Q: What does HSE06 give for Sr$_{\mathrm{Zr}}$ in monoclinic ZrO$_{2}$ (charge -1, spin 1/2, about C1 symmetry, nucleus: Zr with 7 O at 2.03 to 2.32 Å, 3.92 Å from the atom with the most spin) (remark: this charge is never the stable one; the isotropic part is numerically unsure by about 3 MHz; the isotropic part lacks core polarization)?
A: The isotropic hyperfine parameter a for zirconium-91 is -7.97 MHz.